Formula & Space group & Theory & Result \\
\hline
Cs2KRhF6 & Fm-3m & r²SCAN+rVV10 & highest vibration at Γ, without the longitudinal shift 547 cm⁻¹; frequency of the strongest Raman line 191 cm⁻¹; scattering efficiency of the strongest Raman line above 50 cm⁻¹ 54.0 10⁻⁹ per cm and steradian; scattering efficiency of all the Raman lines above 50 cm⁻¹, longitudinal ones aside 132.3 10⁻⁹ per cm and steradian; share of the strongest Raman line in the area of all above 50 cm⁻¹, longitudinal ones aside 41 % \\
Rh$_{2}$NbSn intermetallic & I4/mmm, tetragonal & DFT (r2SCAN) & lowest plasma frequency of any direction 3.37 eV; highest plasma frequency of any direction 3.82 eV; root-mean-square Fermi velocity 3.87 10⁵ m/s; resistivity times mean free path 16.1 10⁻¹⁶ Ω m²; resistivity times mean free path, along the best axis 14.6 10⁻¹⁶ Ω m²; resistivity times mean free path, along the worst axis 19.9 10⁻¹⁶ Ω m² \\
Na$_{2}$S$_{4}$SiZn & I$\bar{4}$2m, tetragonal & PET-OMAD, quasi-harmonic to first order (on a structure that the potential relaxed and DFT didn't) & mean linear thermal expansion at 300 K by a learned potential 30.8 10⁻⁶/K; mean Grüneisen parameter at 300 K by a learned potential 1.61; thermal expansion along a at 300 K by a learned potential 39.5 10⁻⁶/K; thermal expansion along b at 300 K by a learned potential 39.5 10⁻⁶/K; thermal expansion along c at 300 K by a learned potential 13.5 10⁻⁶/K \\
silicon dibromide (SiBr$_{2}$) & Cmcm, orthorhombic & r²SCAN+D4 & computed least direct gap 2.02 eV \\
As$_{5}$Li$_{11}$Si$_{6}$Te$_{22}$ & C2, monoclinic & r²SCAN+rVV10 & volume 28.2 Å³ per atom \\
rhodium iridium boride RhIrB$_{2}$ & P$\bar{6}$m2, hexagonal & phonons alone in PBEsol, at 300 K & mean free path of electrons at 300 K 27.8 nm \\
Y3AlO & Pm-3m & DFT (r2SCAN) & density 4.89 g/cm³; energy above competing phases 12 meV/atom; cohesive energy 5.24 eV/atom; states at Fermi level 0.57 per eV per atom \\
scandium bismuth arsenide Sc$_{2}$BiAs & P6$_{3}$/mmc, hexagonal & DFT (r2SCAN) & density 6.54 g/cm³; energy above competing phases 12 meV/atom; cohesive energy 4.51 eV/atom; states at Fermi level 0.23 per eV per atom \\
Na2Sr(CO3)2 & R-3 & DFT (r2SCAN) & computed band gap 4.91 eV \\
tellurium dioxide (TeO$_{2}$) & P2$_{1}$2$_{1}$2$_{1}$, orthorhombic & r²SCAN+rVV10 & change of the mean refractive index with pressure 31.54 10⁻³ per GPa; largest stress-optic coefficient 26.56 per TPa; largest acousto-optic figure of merit for longitudinal sound 95.2 10⁻¹⁵ s³/kg; largest Brillouin figure n⁷p²/ρv 934.4 10⁻⁹ m² s/kg \\
Ca3Au5 & P-62m & DFT (PBEsol) & logarithmic mean energy of the phonons that couple 7.9 meV; product of λ and the phonons' mean square energy 30 meV² \\
BaHISe & P6$_{3}$mc, hexagonal & r²SCAN+rVV10 & static dielectric constant 6.6 \\